Computed values

La₂Ni in P6̄2m by DFT-r2SCAN -> Bader partial charge averaged over La sites 0.85 e, Bader partial charge averaged over Ni sites -1.70 e
Ag₄AuBa₂Ga₃ in P4̄m2 by DFT-r2SCAN -> Bader partial charge averaged over Ba sites 1.31 e, Bader partial charge averaged over Ag sites -0.46 e, Bader partial charge averaged over Au sites -0.68 e, Bader partial charge averaged over Ga sites -0.03 e
BaBr₆Cs₃Rb₂ in C2/m by r2SCAN+rVV10 -> Bader partial charge averaged over Cs sites 0.77 e, Bader partial charge averaged over Rb sites 0.82 e, Bader partial charge averaged over Ba sites 1.38 e, Bader partial charge averaged over Br sites -0.89 e
AlCuPd in Cmcm by DFT-r2SCAN -> Bader partial charge averaged over Pd sites -1.48 e, Bader partial charge averaged over Cu sites -0.33 e, Bader partial charge averaged over Al sites 1.80 e
Co₂Si₂Yb in I4/mmm by DFT-r2SCAN -> Bader partial charge averaged over Yb sites 1.49 e, Bader partial charge averaged over Co sites -0.63 e, Bader partial charge averaged over Si sites -0.11 e
MgNiPtTi in F4̄3m by DFT-r2SCAN -> Bader partial charge averaged over Mg sites 1.60 e, Bader partial charge averaged over Ti sites 1.50 e, Bader partial charge averaged over Ni sites -0.80 e, Bader partial charge averaged over Pt sites -2.30 e
Al₂Sc₂Y in Cmcm by DFT-r2SCAN -> Bader partial charge averaged over Al sites -1.54 e
Re₂U in Cmcm by DFT-r2SCAN -> Bader partial charge averaged over U sites 1.19 e, Bader partial charge averaged over Re sites -0.59 e
CrCo2Zn in P4/mmm by DFT-r2SCAN -> Bader partial charge averaged over Cr sites 0.63 e, Bader partial charge averaged over Co sites -0.37 e, Bader partial charge averaged over Zn sites 0.10 e
GeMn₃ in Pm3̄n by DFT-r2SCAN -> Bader partial charge averaged over Mn sites 0.31 e, Bader partial charge averaged over Ge sites -0.94 e
MgZnMnSiO6 in Cmce by r2SCAN+U -> Bader partial charge averaged over Mg sites 1.75 e, Bader partial charge averaged over Zn sites 1.34 e, Bader partial charge averaged over Mn sites 1.98 e, Bader partial charge averaged over Si sites 3.31 e, Bader partial charge averaged over O sites -1.40 e
Hf₂N₄Ti₃ in P3̄m1 by DFT-r2SCAN -> Bader partial charge averaged over Hf sites 2.06 e, Bader partial charge averaged over Ti sites 1.20 e, Bader partial charge averaged over N sites -1.93 e
AgScZr₂ in Pmma by DFT-r2SCAN -> Bader partial charge averaged over Sc sites 1.41 e, Bader partial charge averaged over Zr sites 0.03 e, Bader partial charge averaged over Ag sites -1.41 e
Br₂CeI₄Na₃ in C2 by r2SCAN+U -> Bader partial charge averaged over Na sites 0.88 e, Bader partial charge averaged over Ce sites 1.92 e, Bader partial charge averaged over I sites -0.74 e, Bader partial charge averaged over Br sites -0.79 e
AuY₃Zn₃ in Imm2 by DFT-r2SCAN -> Bader partial charge averaged over Y sites 1.55 e, Bader partial charge averaged over Au sites -1.60 e, Bader partial charge averaged over Zn sites -1.01 e
Ga₂HNi₆ in Fm3̄m by DFT-r2SCAN -> Bader partial charge averaged over Ni sites -0.11 e, Bader partial charge averaged over Ga sites 0.45 e, Bader partial charge averaged over H sites -0.25 e
K3AuPb4 in Pmmn by DFT-r2SCAN -> Bader partial charge averaged over K sites 0.77 e, Bader partial charge averaged over Au sites -0.81 e, Bader partial charge averaged over Pb sites -0.38 e
BaMgCu2 in P63/mmc by DFT-r2SCAN -> Bader partial charge averaged over Ba sites 1.11 e, Bader partial charge averaged over Mg sites 1.32 e, Bader partial charge averaged over Cu sites -1.21 e
IrPtRuV in Pmmm by DFT-r2SCAN -> Bader partial charge averaged over V sites 1.35 e, Bader partial charge averaged over Ru sites -0.04 e, Bader partial charge averaged over Ir sites -0.58 e, Bader partial charge averaged over Pt sites -0.74 e
Ba₂O₄Rh in I4₁/acd by DFT-r2SCAN -> Bader partial charge averaged over Ba sites 1.55 e, Bader partial charge averaged over Rh sites 1.57 e, Bader partial charge averaged over O sites -1.17 e
SrRuVO6 in P3 by DFT-r2SCAN -> Bader partial charge averaged over Sr sites 1.71 e, Bader partial charge averaged over Ru sites 2.12 e, Bader partial charge averaged over V sites 2.34 e, Bader partial charge averaged over O sites -1.03 e
O₆Pb₂SbTm in R3̄ by DFT-r2SCAN -> Bader partial charge averaged over Pb sites 1.39 e, Bader partial charge averaged over Tm sites 2.22 e, Bader partial charge averaged over Sb sites 3.07 e, Bader partial charge averaged over O sites -1.35 e
B₂BiLiO₆ in R3̄ by DFT-r2SCAN -> Bader partial charge averaged over Li sites 0.92 e, Bader partial charge averaged over Bi sites 2.68 e, Bader partial charge averaged over B sites 2.42 e, Bader partial charge averaged over O sites -1.41 e
MnZnZr₂ in P4/mmm by DFT-r2SCAN -> Bader partial charge averaged over Zr sites 1.06 e, Bader partial charge averaged over Mn sites -1.01 e, Bader partial charge averaged over Zn sites -1.11 e
Sc2MgPd5 in Pbam by DFT-r2SCAN -> Bader partial charge averaged over Sc sites 1.63 e, Bader partial charge averaged over Mg sites 1.57 e, Bader partial charge averaged over Pd sites -0.97 e
AgAl₂Ta in P4/mmm by DFT-r2SCAN -> Bader partial charge averaged over Ta sites -0.25 e, Bader partial charge averaged over Ag sites -0.77 e, Bader partial charge averaged over Al sites 0.51 e
CaO₈Sb₂V in Cmmm by r2SCAN+U -> Bader partial charge averaged over Ca sites 1.60 e, Bader partial charge averaged over V sites 2.27 e, Bader partial charge averaged over Sb sites 3.06 e, Bader partial charge averaged over O sites -1.25 e
KTlNbCl6 in P-31c by r2SCAN+rVV10 -> Bader partial charge averaged over K sites 0.88 e, Bader partial charge averaged over Tl sites 0.79 e, Bader partial charge averaged over Nb sites 2.20 e, Bader partial charge averaged over Cl sites -0.65 e
FeO₃Sc in P6₃/mmc by r2SCAN+U -> Bader partial charge averaged over Fe sites 1.89 e, Bader partial charge averaged over Sc sites 2.13 e, Bader partial charge averaged over O sites -1.34 e
S₈SnV₄ in F4̄3m by DFT-r2SCAN -> Bader partial charge averaged over Sn sites 1.58 e, Bader partial charge averaged over V sites 1.50 e, Bader partial charge averaged over S sites -0.95 e
MoSeTe₃W in P3m1 by r2SCAN+rVV10 -> Bader partial charge averaged over W sites 0.71 e, Bader partial charge averaged over Mo sites 0.88 e, Bader partial charge averaged over Te sites -0.34 e, Bader partial charge averaged over Se sites -0.57 e
AuDyIn in P6̄2m by DFT-r2SCAN -> Bader partial charge averaged over Dy sites 1.63 e, Bader partial charge averaged over Au sites -1.63 e, Bader partial charge averaged over In sites 0.00 e